First-principles data

According to HSE06 hybrid DFT, the Be_Al–Vac_N complex in wurtzite aluminum nitride (minimum-energy configuration at every charge state) (remark: not checked against measurements) has a hydrostatic strain-induced shift in formation energy for charge state q = +2 at ΔV/V = -1.5%, with E_F at the valence band maximum of 60 meV, a hydrostatic strain-induced shift in formation energy for charge state q = +2 at ΔV/V = +1.5%, with E_F at the valence band maximum of -67 meV, a change in defect formation energy at -2% biaxial strain in the (001) plane for charge state +2, with the Fermi level at the VBM of -154 meV, a change in defect formation energy at +2% biaxial strain in the (001) plane for charge state +2, with the Fermi level at the VBM of 71 meV, a strain-induced shift in formation energy for the lowest-energy defect orientation, uniaxial stress along [100], -1% strain, q = +2, E_F = E_VBM of -57 meV and a strain-induced shift in formation energy for the lowest-energy defect orientation, uniaxial stress along [100], +1% strain, q = +2, E_F = E_VBM of 8 meV.